Computed values

Task: estimate the HSE06 ΔSCF on r2SCAN+rVV10 geometries result for a surface Hf atom (bonded to 6 O, and to F of the adsorbate; 1.0 Å below the adsorbate-free surface's top heavy atom; one of 3 alike) beside reacted NF3 (split into NO (with O from the slab, with no bond to the surface) and 3 × F (on Hf)) on clean (-111)-oriented monoclinic HfO<sub>2</sub> surface (coverage 0.76 per nm²) (remark: its lab check passed, but had no case like this; its calibration, in a metal, may not carry over; other products may be lower; less sure for a transition metal in a compound).
Answer: core-level Hf 4f7/2 binding energy (from the vacuum level of the adsorbate-free surface, calibrated to one measured line) 21.71 eV